First-principles data

tetragonal Zr₄RuCo [I422] was studied in WC, where its average DOS within approximately ±0.2 eV of the Fermi level equals 0.988 states/eV per atom.
ZnSbAs [P3m1] (-4.5% biaxial strain in the (0001) plane) was studied in HSE06, where its average DOS within approximately ±0.2 eV of the Fermi level equals 0.276 states/eV per atom and its average electron speed at the Fermi level equals 11.54 10⁵ m/s.
Pd7Al [I4/mmm] (on the lattice of Ag7Al) was studied in LDA, where its average DOS within approximately ±0.2 eV of the Fermi level equals 1.350 states/eV per atom.
Within HSE06, trigonal Ti₄W₅ [P3̄m1] is found to have an average DOS within approximately ±0.2 eV of the Fermi level of 0.891 states/eV per atom.